* BaBeO2 [I4/mcm]: AFQMC on cohesion (against r2SCAN+rVV10) correction by AFQMC to the cohesive energy -0.22 eV per atom